First-principles data

| crystal | symmetry | case | experimental value | method | remark | result |
|---|---|---|---|---|---|---|
| Bi₂InSbTe₆ | Cm, no. 8 | 2D sheet, 2 layers thick | - | HSE06 | - | calculated minimum direct band gap 0.861 eV |
| Mg₄SnSi₃N₈ | C2, no. 5 | silicon-site gallium (site 2 of 2), 1-in-6 replacement | - | PBEsol+D3(BJ) | - | cell spin magnetic moment 0.990 Bohr magnetons; highest spin moment of any atom 0.124 Bohr magnetons |
| MoSi2-type Hf2Cu | I4/mmm | neutral O interstitial, 27-atom cell, Cu-rich | - | PBE | doubtful: it includes the strain energy of another functional's geometry | formation energy E_f -3.72 eV |
| Zn₂HfGeO₆ | R3, no. 146 | - | - | MACE-MPA-0 (machine-learned potential) | - | Debye temperature from elastic constants 513.0 K |
| NbW₂ | Fmmm, no. 69 | (1 0 0) slab, 6.4 Å thick | - | r²SCAN | - | work function Φ 4.10 eV |
| rutile titanium dioxide | - | (0 0 1) slab, 5.9 Å thick | bulk TiO2 (rutile, P42/mnm): smallest direct gap = 3.2 eV | PBEsol | - | calculated minimum direct band gap 2.797 eV |
| PtS2 | - | sheet | - | PBEsol | - | ionization energy 6.35 eV |
| PtAu | R3̄m, no. 166 | (112̄0) slab, 7.0 Å thick | - | EAM (force field) | - | surface formation energy 0.89 J m-2 |
| nickel monosilicide (NiSi) | Pmmn, no. 59 | silicon-site aluminum, 1-in-16 replacement | - | PET-OMat-S (machine-learned potential) | doubtful: it relaxed to a cell whose proportions differ from the given one's by over 8% | substitution energy -0.21 eV |
| CsK₄ | C2/m, no. 12 | (0 1 0) slab, 14.7 Å thick | - | WC | - | work function Φ 0.92 eV |
| Fe₂PtNi | Pmmm, no. 47 | - | - | WC | doubtful: it includes the strain energy of another functional's geometry | E_f -0.14 eV per atom |
| K₃NaCu₄Mo₄N₈ | I4̄m2, no. 119 | - | - | PBE | doubtful: the cell and its end members may not have kept one structure | mixing energy relative to KCuMoN₂ and NaCuMoN₂ in the P4̄m2 structure 4.658 meV per atom |
| Mg₅Zn₂O₇ | C2/m, no. 12 | neutral oxygen-site vacancy (next to 3 Mg and 3 Zn), 56-atom supercell, elemental reference states | - | MACE-MPA-0 (machine-learned potential) | - | formation energy E_f 5.40 eV |
| hafnium carbide (HfC) | P6₃/mmc, no. 194 | (0001) slab, 11.6 Å thick | - | PBE | - | E_vac − E_CBM 3.57 eV |
| NbWC2 | P-6m2 | neutral W-on-Nb antisite, 32-atom cell | - | r²SCAN | - | DOS near EF (about ±0.4 eV) 0.350 states/eV per atom |
| alpha-Ti | P63/mmc | (0001) surface, 13.9 Å film | Ti (P63/mmc): mean surface energy = 1.7 J/m² | PET-OMat-S (machine-learned potential) | - | surface formation energy 1.72 J m-2 |
| RuCoGeSi | P2₁, no. 4 | (1 0 0) slab, 4.6 Å thick | - | r²SCAN | - | magnetization M 0.21 μB per atom |
| orthorhombic copper monotelluride | - | 2D sheet, 2 layers thick | - | rVV10 | doubtful | work function Φ 4.72 eV |
| antimony selenide (Sb₂Se₃) | Pnma, no. 62 | 2D sheet, 1 ML | Sb2Se3 (Pnma): electron affinity = 4.15 eV | HSE06@PBE | - | E_vac − E_CBM 4.12 eV |
| GeSi₂N₄ | P2₁/m, no. 11 | (0 1 0) slab, 7.5 Å thick | - | PBE0@PBE | - | ionization energy 7.09 eV |
| Ni₃Pd₅Ag₂Cu₂In₄ | Cm, no. 8 | - | - | PBEsol | - | cell volume per atom 14.9 Å3/atom |
| ScBiSb₂Te₆ | Pm, no. 6 | - | - | PBE+D3(BJ) | - | electron effective mass m* 0.29 mₑ |
| cubic diamond (carbon) | - | (1 1 1) slab, H-passivated thin film, t = 12.3 Å | bulk C (diamond, Fd-3m): smallest direct gap = 7.5 eV (approximate) | HSE06 | - | calculated minimum direct band gap 3.308 eV |
| GaAlO₃ | R3̄, no. 148 | (112̄0) slab, 9.8 Å thick | - | PBEsol | - | E_vac − E_CBM 4.75 eV |
| BaSrHfTiO₆ | I4̄, no. 82 | - | - | LDA+U | doubtful: it includes the strain energy of another functional's geometry | mixing energy relative to BaSrHf₂O₆ and BaSrTi₂O₆ in the I4̄2m structure 4.29 meV per atom |
| GeSi₂C₂Sn | P3m1, no. 156 | neutral germanium-site vacancy (site 1 of 2), 48-atom supercell | - | PW91 | - | DOS near EF (about ±0.4 eV) 0.100 states/eV per atom |
| Ga₂AlAs₂Sb | P3m1, no. 156 | aluminum-site cadmium, 1-in-4 replacement | - | r²SCAN | - | substitution energy 0.93 eV |
| CaMg₂ | - | thin (101̄0)-oriented layer, ~11 Å thick, outermost Ca replaced by Ba | - | PBE | - | work function Φ 2.49 eV |
| ScAu₂ | I4/mmm, no. 139 | (1 0 0) slab, 3.5 Å thick | - | PBE | doubtful: it includes the strain energy of another functional's geometry | surface formation energy 1.65 J m-2 |
| Cu₂SeO₅ | C2/m, no. 12 | - | - | PBE | - | mean bond length at the Se site for 4-fold coordination 1.688 angstrom |
| TiPtSi | Pnma | (010) surface, 5.7 Å film | - | PET-OMat-S (machine-learned potential) | - | surface formation energy 2.09 J m-2 |
| hcp silver | - | (101̄0) slab, 4.9 Å thick | - | SCC-DFTB (tight binding) | - | DOS near EF (about ±0.2 eV) 0.354 states/eV per atom |